Calculations on Si2GeO6 (#21) ((001)-plane biaxial strain: +1.6%) with rigid-ion Morse (force field) yield an energy difference ΔE with respect to the unstrained lattice of 3.064 meV per atom and a mean in-plane stress σ∥ (positive = tensile) of 2.049 GPa. Calculations on FeCoNi (#156) (-1% uniaxial strain parallel to [0001]) with MEAM (force field) yield an energy difference ΔE with respect to the unstrained lattice of 0.935 meV per atom and a uniaxial stress (tension positive) of -2.643 GPa. Calculations on CaHfAs2 (R-3m) (+1% biaxial strain in the (0001) plane) with MACE-MPA-0 (machine-learned potential) yield an energy difference ΔE with respect to the unstrained lattice of 1.900 meV per atom and a mean in-plane stress σ∥ (positive = tensile) of 1.312 GPa. With revTPSS, we obtain for Sr3HfZr2O9 (#123) (+1% uniaxial strain parallel to [001]) an energy difference ΔE with respect to the unstrained lattice of 1.196 meV per atom and a uniaxial stress (tension positive) of 3.022 GPa. With MACE-MPA-0 (machine-learned potential), we obtain for Pb2TiTaO6 (#123) (+1.6% uniaxial deformation along [110], cell otherwise fixed) an energy difference ΔE with respect to the unstrained lattice of 2.720 meV per atom and a uniaxial stress (tension positive) of 4.059 GPa. Calculations on W2Re (#69) ((001)-plane biaxial strain: +1%) with EAM (force field) yield an energy difference ΔE with respect to the unstrained lattice of 7.211 meV per atom and a mean in-plane stress σ∥ (positive = tensile) of 6.903 GPa. Calculations on Fe3Pt4Ni5 (#47) (+1.2% uniaxial strain parallel to [001]) with MACE-MPA-0 (machine-learned potential) yield an energy difference ΔE with respect to the unstrained lattice of 1.045 meV per atom and a uniaxial stress (tension positive) of 2.163 GPa. With DFT-LDA, we obtain for HgZn3S3Te (#8) (-1.5% uniaxial strain parallel to [001]) (remark: doubtful: it includes the strain energy of another functional's geometry) an energy difference ΔE with respect to the unstrained lattice of -0.234 meV per atom. Calculations on SbAsP2 (P1) (+2.25% shear strain between [010] and [100]) with PBE+D3(BJ) yield an energy difference ΔE with respect to the unstrained lattice of 2.433 meV per atom and a shear stress τ of 1.625 GPa. With PBE+D3(BJ), we obtain for TaMoSe4 (#164) (+1.5% (0001) biaxial strain, out-of-plane dimension fixed) an energy difference ΔE with respect to the unstrained lattice of 5.739 meV per atom and a mean in-plane stress σ∥ (positive = tensile) of 3.071 GPa. With DFT (PBEsol), we obtain for InGa2AlO6 (#146) (-3% uniaxial strain parallel to [1-100]) an energy difference ΔE with respect to the unstrained lattice of 8.030 meV per atom and a uniaxial stress (tension positive) of -8.293 GPa. Calculations on GaAlNP (#156) ((0001)-plane biaxial strain: +1.6%) with DFT (PBE) yield an energy difference ΔE with respect to the unstrained lattice of 5.374 meV per atom and a mean in-plane stress σ∥ (positive = tensile) of 3.346 GPa. Calculations on Cd2SSe (P-6m2) (+2.4% biaxial strain in the (0001) plane) with PBEsol+D3 yield an energy difference ΔE with respect to the unstrained lattice of 8.888 meV per atom and a mean in-plane stress σ∥ (positive = tensile) of 2.899 GPa. With DFT (PBEsol), we obtain for Li4AlTaO6 (#38) (+3% (100) biaxial strain, out-of-plane dimension fixed) (remark: doubtful) an energy difference ΔE with respect to the unstrained lattice of 7.831 meV per atom. With PET-MAD-S 1.6+D3(BJ) (machine-learned potential), we obtain for zinc-blende ZnS (F-43m) (+2.4% shear strain between [001] and [110]) an energy difference ΔE with respect to the unstrained lattice of 1.619 meV per atom and a shear stress τ of 1.141 GPa. With PET-OMAD-S (machine-learned potential), we obtain for Ge13Si3 (#8) (-0.5% uniaxial strain parallel to [010]) an energy difference ΔE with respect to the unstrained lattice of 0.206 meV per atom and a uniaxial stress (tension positive) of -0.575 GPa.